| Compound | System | Method | Remark | Mean ICOHP for H-W pairs where the added H binds to 3 W [eV] | Average H–W ICOBI of added H atoms coordinated to 3 W |
|---|---|---|---|---|---|
| H/W(110) with 4.7 H atoms nm⁻² adsorbed on the originally clean surface | surface unit cell of 0.85 nm² | r²SCAN+rVV10 | from a provisional projection | -1.67 | 0.22 |